Calculations on free holes in tetragonal Li2(BF4)F in I41/amd, tetragonal with HSE06 + SOC (remark: The holes are so heavy that they may hop rather than move in bands, which the calculation assumes) yield a Seebeck coefficient at 300 K (doping 1e+18 per cm³) of 873 μV/K, a Seebeck coefficient at 300 K (doping 1e+19 per cm³) of 675 μV/K, a Seebeck coefficient at 300 K (doping 1e+20 per cm³) of 476 μV/K and a Seebeck coefficient at 300 K (doping 1e+21 per cm³) of 277 μV/K. Calculations on NaMgBO3 in C2/c with r2SCAN yield an energy above hull of 0.0 meV/atom, a cohesive energy of 5.54 eV/atom and a density of 2.97 g/cm³. With r2SCAN+U, we obtain for Ni2V2O7 in P21/c (at 300 K) a lattice thermal conductivity of 8.4 W/(m K), an isotopically pure lattice thermal conductivity of 8.4 W/(m K), a lattice thermal conductivity in 100 nm grains of 4.8 W/(m K), a lattice thermal diffusivity of 3.2 mm²/s, an isochoric heat capacity of 2.66 MJ/(m³ K) and a heat capacity weighted anharmonic linewidth percent of frequency of 1.5. With r2SCAN, we obtain for olivine NaYGeO4 a highest phonon frequency of 854 cm-1, a highest longitudinal phonon frequency at gamma of 854 cm-1, a mean phonon frequency of 350 cm-1, a Debye temperature of the mean phonon frequency of 671 K, a widest phonon gap of 105 cm-1 and a zero point energy of 65.1 meV/atom. Calculations on cubic Sc11Ru4 in Fm-3m, cubic with r2SCAN yield a mean on site force constant (Sc) of 102 N/m and a mean on site force constant (Ru) of 100 N/m. With r2SCAN+rVV10 and r2SCAN, we obtain for triclinic ZnIn2Te3S in P1, triclinic (remark: signs depend on the cell's orientation) a piezoelectric strain coefficient (d21) of -2.3 pC/N, a piezoelectric strain coefficient (d22) of 3.0 pC/N, a piezoelectric strain coefficient (d23) of -0.6 pC/N, a piezoelectric strain coefficient (d24) of -4.4 pC/N, a piezoelectric strain coefficient (d25) of 7.0 pC/N and a piezoelectric strain coefficient (d26) of 0.0 pC/N. Calculations on AgCu2PSe4 in I-42m with r2SCAN yield a percent change of axes for 1 percent of volume (a) of 0.26 and a percent change of axes for 1 percent of volume (c) of 0.47. Calculations on YScO2S in P4mm with r2SCAN yield an isochoric specific heat at 298 K of 0.511 J/(g K). Calculations on electrons in Ba2SiS4 in Pnma with r2SCAN + SOC yield a Seebeck coefficient at 900 K (doping 1e+18 per cm³) of -692 μV/K, a Seebeck coefficient at 900 K (doping 1e+19 per cm³) of -494 μV/K, a Seebeck coefficient at 900 K (doping 1e+20 per cm³) of -299 μV/K and a Seebeck coefficient at 900 K (doping 1e+21 per cm³) of -131 μV/K. Calculations on chalcopyrite BeSnP2 with r2SCAN yield a mean on site force constant (Be) of 130 N/m, a mean on site force constant (Sn) of 201 N/m and a mean on site force constant (P) of 184 N/m. Calculations on scheelite-type LuVO4 in I41/a, tetragonal (at a temperature of 600 K) with r2SCAN yield a lattice thermal conductivity of 3.3 W/(m K), an isotopically pure lattice thermal conductivity of 3.3 W/(m K), a lattice thermal conductivity in 100 nm grains of 2.8 W/(m K), a lattice thermal diffusivity of 1.0 mm²/s, an isochoric heat capacity of 3.34 MJ/(m³ K) and a heat capacity weighted anharmonic linewidth percent of frequency of 3.9. Calculations on electrons in Sr3Al2N4 in Pnna with HSE06 + SOC yield a Seebeck coefficient at 300 K (doping 1e+18 per cm³) of -360 μV/K, a Seebeck coefficient at 300 K (doping 1e+19 per cm³) of -174 μV/K and a Seebeck coefficient at 300 K (doping 1e+20 per cm³) of -50 μV/K. With r2SCAN + SOC, we obtain for cubic Ag3PO4 (remark: The undoped crystal's own electrons and holes change the coefficient by 10 μV/K or more up to 10¹⁸ per cm³ at 600 K and up to 10²⁰ at 900 K, and the second set's often at heavier doping and lower temperature too. Those values, of which some even have their sign reversed, hang on the gap, and on giving electrons and holes the same relaxation time. r2SCAN usually makes a gap too narrow. HSE06 gives these bands a gap of 1.76 eV) a undoped carriers of each sign (300 K) of 4.4e+14 per cm³, a undoped carriers of each sign (600 K) of 3.8e+17 per cm³ and a undoped carriers of each sign (900 K) of 4.8e+18 per cm³. With r2SCAN+U and HSE06, we obtain for La2MnVO6 in P21/c a static dielectric constant of 32.9. Calculations on electrons in vacancy-ordered double perovskite Rb2TeBr6 in Fm-3m with r2SCAN + SOC yield a Seebeck coefficient at 300 K (doping 1e+18 per cm³) of -502 μV/K, a Seebeck coefficient at 300 K (doping 1e+19 per cm³) of -306 μV/K, a Seebeck coefficient at 300 K (doping 1e+20 per cm³) of -131 μV/K and a Seebeck coefficient at 300 K (doping 1e+21 per cm³) of -33 μV/K. With r2SCAN+rVV10, we obtain for orthorhombic MgHg2S3 in Imm2, orthorhombic an isochoric specific heat at 298 K of 0.263 J/(g K).